Calculated properties

the gas-phase protolysis W(CH3)6 + HI → W(CH3)5I + CH4 by ωB97M-V//ωB97X-D3(BJ) (remark: this method missed its lab check on transition metals' reaction enthalpies) -> reaction enthalpy ΔHr (298 K) -137.1 kJ mol⁻¹, reaction free energy ΔG at 100 °C and 1 bar -134.8 kJ mol⁻¹, reaction free energy ΔG at 200 °C and 1 bar -133.7 kJ mol⁻¹, reaction free energy ΔG at 300 °C and 1 bar -132.2 kJ mol⁻¹, reaction free energy ΔG at 400 °C and 1 bar -130.5 kJ mol⁻¹
the gas-phase protolysis V(N(CH3)2)4 + CH3OH → V(N(CH3)2)3(CH3O) + HN(CH3)2 by PBE0-D3(BJ)//ωB97X-D3(BJ) (remark: the same calculation in ωB97M-V missed its lab check on transition metals' reaction enthalpies) -> reaction enthalpy ΔHr (298 K) -36.7 kJ mol⁻¹
gas-phase abstraction reaction of SiH2I2 with NH2 to give SiHI2 and NH3 by ωB97M-V//ωB97X-D3(BJ) -> reaction enthalpy ΔHr (298 K) -80.3 kJ mol⁻¹, reaction free energy ΔG at 100 °C and 1 bar -82.9 kJ mol⁻¹, reaction free energy ΔG at 200 °C and 1 bar -83.4 kJ mol⁻¹, reaction free energy ΔG at 300 °C and 1 bar -83.9 kJ mol⁻¹, reaction free energy ΔG at 400 °C and 1 bar -84.2 kJ mol⁻¹
the gas-phase protolysis Ti(NH2)3Br + NH3 → Ti(NH2)4 + HBr by ωB97M-V//ωB97X-D3(BJ) (remark: this method missed its lab check on transition metals' reaction enthalpies) -> reaction enthalpy ΔHr (298 K) 100.0 kJ mol⁻¹, reaction free energy ΔG at 100 °C and 1 bar 98.1 kJ mol⁻¹, reaction free energy ΔG at 200 °C and 1 bar 97.2 kJ mol⁻¹, reaction free energy ΔG at 300 °C and 1 bar 96.0 kJ mol⁻¹, reaction free energy ΔG at 400 °C and 1 bar 94.6 kJ mol⁻¹
NbCl5 + SiHCl → Nb(SiHCl2)Cl4 (insertion, gas phase) by CCSD(T)//ωB97X-D3(BJ) (remark: the same calculation in ωB97M-V missed its lab check on transition metals' reaction enthalpies; an atom bridges the metal and another atom in the product) -> reaction enthalpy ΔHr (298 K) -189.9 kJ mol⁻¹
gas-phase protonolysis WOCl4 + CH3C(O)OH → WO(CH3C(O)O)Cl3 + HCl by CCSD(T)//ωB97X-D3(BJ) (remark: the same calculation in ωB97M-V missed its lab check on transition metals' reaction enthalpies) -> reaction enthalpy ΔHr (298 K) -27.9 kJ mol⁻¹
gas-phase oxidative addition Ir(hfac)(CO)2 + SiH2Cl2 → Ir(SiH2Cl)(hfac)Cl(CO)2, hfac: hexafluoroacetylacetonate by ωB97M-V//ωB97X-D3(BJ) (remark: this method missed its lab check on transition metals' reaction enthalpies) -> reaction enthalpy ΔHr (298 K) -6.6 kJ mol⁻¹, reaction free energy ΔG at 100 °C and 1 bar 58.6 kJ mol⁻¹, reaction free energy ΔG at 200 °C and 1 bar 76.9 kJ mol⁻¹, reaction free energy ΔG at 300 °C and 1 bar 95.0 kJ mol⁻¹, reaction free energy ΔG at 400 °C and 1 bar 113.0 kJ mol⁻¹
oxidative addition reaction Ru(C6H6) + HBr → RuH(C6H6)Br in the gas phase by r2SCAN-D4//ωB97X-D3(BJ) (ωB97X-V for some structures) (remark: the same calculation in ωB97M-V missed its lab check on transition metals' reaction enthalpies) -> reaction enthalpy ΔHr (298 K) -271.8 kJ mol⁻¹
oxidative addition reaction Ru(C6H6) + CH4 → RuH(C6H6)(CH3) in the gas phase by PW6B95-D3(BJ)//ωB97X-D3(BJ) (ωB97X-V for some structures) (remark: the same calculation in ωB97M-V missed its lab check on transition metals' reaction enthalpies) -> reaction enthalpy ΔHr (298 K) -63.4 kJ mol⁻¹
the gas-phase protolysis Ga(CH3)3 + HN(CH3)2 → Ga(N(CH3)2)(CH3)2 + CH4 by r2SCAN-D4//ωB97X-D3(BJ) -> reaction enthalpy ΔHr (298 K) -74.5 kJ mol⁻¹
the gas-phase ligand exchange W(CH3)F5 + Al(CH3)3 → W(CH3)2F4 + Al(CH3)2F by PW6B95-D3(BJ)//ωB97X-D3(BJ) (remark: not checked against measurements) -> reaction enthalpy ΔHr (298 K) -82.5 kJ mol⁻¹
gas-phase oxidative addition Pt(acac)2 + CH3CH2I → Pt(C2H5)(acac)2I, acac: acetylacetonate by PW6B95-D3(BJ)//ωB97X-D3(BJ) (remark: the same calculation in ωB97M-V missed its lab check on transition metals' reaction enthalpies) -> reaction enthalpy ΔHr (298 K) -24.4 kJ mol⁻¹
gas-phase oxidative addition WCp2 + HF → WHCp2F by ωB97M-V//ωB97X-D3(BJ) (remark: this method missed its lab check on transition metals' reaction enthalpies; strong spin-orbit coupling is left out) -> reaction enthalpy ΔHr (298 K) -181.9 kJ mol⁻¹, reaction free energy ΔG at 100 °C and 1 bar -123.8 kJ mol⁻¹, reaction free energy ΔG at 200 °C and 1 bar -108.5 kJ mol⁻¹, reaction free energy ΔG at 300 °C and 1 bar -93.4 kJ mol⁻¹, reaction free energy ΔG at 400 °C and 1 bar -78.4 kJ mol⁻¹
the gas-phase protolysis SiBr2(OH)2 + H2O → SiBr(OH)3 + HBr by r2SCAN-D4//ωB97X-D3(BJ) -> reaction enthalpy ΔHr (298 K) -28.2 kJ mol⁻¹
gas-phase reaction Ru(chd)(CO)2 + Si(OH)2(OSiH3)2 → RuH(OSi(OH)(OSiH3)2)(chd)(CO)2, second reactant: a molecular model of a geminal silanol; surface modeled: silica; chd: 1,3-cyclohexadiene by PW6B95-D3(BJ)//ωB97X-D3(BJ) (remark: not checked against measurements; the new group bends back onto the metal, which a surface may not allow) -> reaction enthalpy ΔHr (298 K) -41.4 kJ mol⁻¹
gas-phase reaction VI4 + H2O → VI3(OH) + HI by CCSD(T)//PBE0-D3(BJ) (remark: not checked against measurements; the program warned about an electronic state) -> ΔrH(298 K) 16.1 kJ mol⁻¹